DFT results

Crystal; Symmetry; Functional; Volume [Å³ per atom]
Sc4Hf3Zr2; P3m1, #156; r2SCAN meta-GGA; 23.7